Simulation summary

| formula | case | theory | remark | result |
|---|---|---|---|---|
| aqueous cleavage of the Si-O bond of Si(OH)2-O in the ring Si(OH)2O(Si(OH)2O)2 (a cluster model of strained SiO2) by F⁻ | 3 extra explicit H2O, [etchant] = 1 M, associative pathway | ωB97M-V/SMD//B3LYP-D4 | this method missed its lab check | E_el(reactant complex) − E_el(separated reactants) -96.2 kJ/mol; electronic energy of the Si–F bond-forming first transition state with respect to the separated reactants -69.6 kJ/mol; relative electronic energy of the adduct intermediate (separated reactants set to zero) -94.2 kJ/mol; electronic energy of TS2 (Si-O bond cleavage) relative to the separated reactants -54.3 kJ/mol; electronic energy change from the isolated reactants to the product complex -72.5 kJ/mol |
| the aqueous cleavage of the Si-N bond of Si(NHSiH3)(NH2)2-NH2 (a cluster model of silicon nitride) by H3PO4 | 3 further explicit waters, etchant at 1 mol/L, associative path | ωB97M-V/SMD//B3LYP-D4 | this method missed its lab check | E_el(reactant complex) − E_el(separated reactants) -84.9 kJ/mol; electronic energy of the Si–O bond-forming first transition state with respect to the separated reactants -67.9 kJ/mol; electronic energy of intermediate 1 (adduct) referenced to the infinitely separated reactants -93.9 kJ/mol; second-step (2 H transfers) transition-state electronic energy relative to the reactants at infinite separation -84.8 kJ/mol; relative electronic energy of the second intermediate (adduct, separated reactants set to zero) -152.9 kJ/mol; electronic energy of the hydrogen-transfer transition state (TS3) referenced to the infinitely separated reactants -126.0 kJ/mol |